Simulation summary

We ran harmonic transition-state theory on optB88-vdW//rev-vdW-DF2 on the reaction CN* → C* + N* on Al/Co-terminated CoAl(110) precovered with 3.3 I per nm² (0.91 nm² cell) (remark: the same calculation in rev-vdW-DF2 missed its lab check on clean surfaces' barriers) and found that its log10 of the forward rate constant in s⁻¹ at 200 °C is -12.1, its log10 of the forward rate constant in s⁻¹ at 300 °C is -7.9, its log10 of the forward rate constant in s⁻¹ at 400 °C is -4.8 and its log10 of the reverse rate constant in s⁻¹ at 300 °C, per site at unit coverages is -3.8.
We ran HSE06 on r²SCAN geometries on an In atom (with a share of the trapped electrons; neighbours O at 2.17, 2.20, 2.22, 2.24 and 2.32 Å; nearest metal In at 2.78 Å; 3.2 Å from the defect) at interstitial H (charge -1; as a hydroxyl; nearest metals In at 2.4 Å, Ga at 2.5 Å, In at 2.8 Å, In at 2.8 Å and In at 3.2 Å) in In-Ga-Zn oxide (amorphous, 2:1:1 metal atomic ratio) (remark: such values missed their lab check, which had only other elements; a learned potential made the glass; it may ionize in a larger cell; metals trap two of the electrons, and in HSE06 such forms are almost never as stable as charge +1; includes a lasting rearrangement of the glass; the sign means little, as η is near 1) and found that its C_Q (e²qQ/h) of ¹¹⁵In is 190 MHz and its quadrupolar asymmetry parameter ηQ is 0.91.
When a sulfur dopant on an oxygen site paired with a barium dopant on a hafnium site in baddeleyite-type HfO2 (charge +1, spin 1/2, on the O site with 3 Hf at a mean 2.08 Å, about C1 symmetry, nucleus: O with 1 S at 2.02 Å and 3 Hf at 2.14 to 2.22 Å, 2.02 Å from the atom with the most spin) is calculated with HSE06 (remark: this charge is never the stable one), the PAW-sphere p spin population of the atom is 0.151 electrons.
We ran HSE06-D3//r²SCAN+rVV10 on Hf(NEtMe)4 adsorbed on bare β-Si3N4(0001) (coverage 0.67 per nm², intact) (remark: not checked against measurements; partly dissociated, with a bond stretched by over 18%; the surface is metastable, as it has a lower form) and found that its adsorption energy (negative if bound) is -8.63 eV.